DFT results

hybrid DFT (HSE06) gives a (10-10) slab of In5Sr (space group P6/mmm) (9.0 Å slab) (remark: doubtful: it includes the strain energy of another functional's geometry) a surface energy of 0.56 J/m^2.
hybrid DFT (HSE06) predicts that a (11-20) slab of SnIn2SrO6 (space group R-3) (11.1 Å slab) has a surface energy of 1.05 J/m^2.
DFT (r2SCAN) predicts that a (1 0 0) slab of PdCs2S2 (space group Cmc2_1) (5.5 Å slab) has a surface energy of 0.60 J/m^2.
MACE-MPA-0 (machine-learned potential) gives the (010) surface of InGa2BAs4 (space group Cm) (5.9 Å film) a surface energy of 0.38 J/m^2.
DFT (LDA) predicts that a (1 1 0) slab of Co2NbMg (space group Fm-3m) (8.4 Å slab) (remark: doubtful: it includes the strain energy of another functional's geometry) has a surface energy of 2.15 J/m^2.
hybrid DFT (HSE06) predicts that a (11-20) slab of WNbTa2C2 (space group P3m1) (4.6 Å slab) (remark: doubtful: it includes the strain energy of another functional's geometry) has a surface energy of 3.64 J/m^2.
DFT-PBEsol gives a (0 0 1) slab of Co4MgGe6 (space group I-42m) (8.6 Å slab) a surface energy of 1.59 J/m^2.
mBEEF gives a (0 1 0) slab of MnB4 (space group Pnnm) (13.3 Å slab) (remark: doubtful: it includes the strain energy of another functional's geometry) a surface energy of 4.12 J/m^2.
BLYP gives a (0 1 0) slab of Na3SbCo2O6 (space group C2/m) (13.6 Å slab) (remark: doubtful: it includes the strain energy of another functional's geometry) a surface energy of 0.48 J/m^2.
PET-OMat-S (machine-learned potential) predicts that a (1 1 0) slab of CuNiLaCa (space group Amm2) (7.1 Å slab) has a surface energy of 0.70 J/m^2.
DFT (r2SCAN) gives the (101) surface of Ti2TaCo3 (space group P4/mmm) (11.0 Å film) a surface energy of 1.98 J/m^2.
DFT-PBEsol gives a (1 1 1) slab of Mg8SiSn3 (space group Pm-3m) (3.8 Å slab) a surface energy of 0.60 J/m^2.